Calculated properties

crystal & symmetry & system & method & remark & E$_{f}$ [eV] \\
\hline
La$_{3}$InSn$_{3}$ & P$\bar{1}$ & neutral V$_\text{In}$ center, 28-atom cell, from the pure elements & PBEsol & - & 1.05 \\
Cr3B2 & P4/mbm & neutral H interstitial, 30-atom cell, B-rich & PET-MAD-S 1.6 (machine-learned potential) & - & 0.59 \\
Zr$_{8}$C$_{3}$N$_{5}$ & Cm & neutral V$_\text{Zr}$ center (site 3 of 8), 48-atom cell, from the pure elements & PET-OMAD-S (machine-learned potential) & - & 5.90 \\
AgAl$_{6}$ & R$\bar{3}$m & neutral Ag$_\text{Al}$ center (site 1 of 3), 28-atom cell, Ag-rich & r2SCAN+D3(BJ) & doubtful & 0.35 \\